{"formula": "KAlAs₂O₇", "sg": "P-1, No. 2", "xc": "DFT (r2SCAN)", "centroid of the K-projected phonon DOS [1/cm]": 110, "centroid of the Al-projected phonon DOS [1/cm]": 401, "centroid of the As-projected phonon DOS [1/cm]": 337, "centroid of the O-projected phonon DOS [1/cm]": 485}
{"formula": "RbV5S8", "sg": "Cm", "xc": "DFT (r2SCAN)", "F_vib(50 K) [meV per atom]": 43, "F_vib(100 K) [meV per atom]": 40, "F_vib(200 K) [meV per atom]": 27, "F_vib(298 K) [meV per atom]": 5, "F_vib(600 K) [meV per atom]": -106, "F_vib(1000 K) [meV per atom]": -311}